Simulation summary

Cu2Ga4Bi (space group I4/mmm); PBEsol; calculated density: 8.36 g/cm³; formation energy ΔEcp relative to the most competing phases: 59 meV/atom; total DOS at the Fermi energy: 0.30 per eV per atom
Zr2RuGe2 (space group C2/m); r²SCAN; compression modulus: 156 GPa
CuBe4CoO6 (space group P-3m1); r²SCAN+U; compression modulus: 216 GPa
chalcopyrite-type CuPN2; HSE06; average volume per atom: 9.6 Å^3/atom
scandium niobate (space group P21), wavelength: 193; HSE06 with independent particles, at long wavelengths; static refractive index (HSE06, independent-particle approximation): 2.12; HSE06 independent-particle birefringence in the long-wavelength limit: 0.144
Sc3InS6 (space group R3); HSE06; formation enthalpy: -1.74 eV atom⁻¹
Cs14Rb4O7 (space group P-3); r²SCAN+rVV10; calculated density: 3.29 g/cm³; formation energy ΔEcp relative to the most competing phases: 50 meV/atom; atomization energy per atom: 2.32 eV atom⁻¹; total DOS at the Fermi energy: 0.17 per eV per atom
Ti3CN2 (space group C2/c); phonons alone in r²SCAN, at 300 K; electron mean free path λ at 300 K (r2SCAN): 6.5 nm
MoB2 (space group R-3m), (01-18) surface; PBEsol; vacuum work function: 4.66 eV
Ni2H (space group Pnnm); r²SCAN; width of the hyperbolic energy window: 0.00 eV; chroma: 4; CIELAB lightness: 82; a* (+ red, − green): -1; color coordinate b*: 3; lowest plasma energy Ep over electric-field directions: 4.93 eV
CsAu2Cd2 (space group I4/mmm), (112) surface; r²SCAN+rVV10; vacuum work function: 3.04 eV
Ti10SiO22 (space group C2); r²SCANh; computed minimum direct energy gap: 3.84 eV; calculated density: 3.92 g/cm³; formation energy ΔEcp relative to the most competing phases: 36 meV/atom